DFT results

compound	space group	case	method	remark	result
MgCuAl4	C2/m	-	PBEsol	-	DOS within ~0.2 eV of EF 0.363 states/eV per atom
RuCuAl2	Fm-3m	-	MS-B86bl	-	DOS within ~0.2 eV of EF 0.389 states/eV per atom; average Fermi velocity 7.059 10⁵ m/s
nickel disilicide (NiSi2)	Fm-3m	+0.75% biaxial strain in the (110) plane	TPSS	-	DOS within ~0.2 eV of EF 0.307 states/eV per atom; average Fermi velocity 6.459 10⁵ m/s; strain energy per atom 0.982 meV/atom; half-trace of the in-plane stress tensor (compression negative) 1.703 GPa
V	Im-3m	+0.75% uniaxial strain along [111]	LDA	doubtful: the average over energy may be far from the value at the Fermi level itself, and can even change the other way	DOS within ~0.2 eV of EF 1.804 states/eV per atom
VW2CN2	C2	at 5 GPa	LDA	-	DOS within ~0.2 eV of EF 0.346 states/eV per atom
CaCuO2	P4/mmm	-2% uniaxial strain along [100]	PBEsol	-	DOS within ~0.2 eV of EF 0.173 states/eV per atom; average Fermi velocity 6.772 10⁵ m/s; strain energy per atom 3.851 meV/atom; longitudinal stress in uniaxial tension (+) or compression (−) -5.493 GPa
TaCu2	I4/mmm	-	HSE06	-	DOS within ~0.2 eV of EF 0.698 states/eV per atom; average Fermi velocity 5.812 10⁵ m/s
HfZrSnC	P-6m2	-	LDA	-	DOS within ~0.2 eV of EF 0.394 states/eV per atom
LaZrCo2Pb2	P-3m1	-	r2SCAN	-	DOS within ~0.2 eV of EF 0.610 states/eV per atom
NbPt2	I4/mmm	-	HSEsol	-	DOS within ~0.2 eV of EF 0.342 states/eV per atom; average Fermi velocity 6.053 10⁵ m/s; G_VRH 90.48 GPa; E_VRH 245.1 GPa; elastic stiffness c11 341.6 GPa; elastic stiffness c12 292.5 GPa
GdCuMnGe2	I-4m2	-3.6% biaxial strain in the (100) plane	r2SCAN	-	DOS within ~0.2 eV of EF 0.403 states/eV per atom; spin polarisation of the electronic states near the Fermi level -36.70 %; largest on-site spin moment 7.188 μB; strain energy per atom 31.52 meV/atom; half-trace of the in-plane stress tensor (compression negative) -8.330 GPa
CdSb2	I4122	-	MS2	-	DOS within ~0.2 eV of EF 0.070 states/eV per atom